DFT results

Zr6PdIn [I4/mmm], (100) surface, 6.6 Å film / PET-OMat-S (machine-learned potential) / surface energy 1.39 J/m2